With HISS, we obtain for Ag4CuAu3As4 in I-42m a volume per atom of 18.5 Å^3/atom.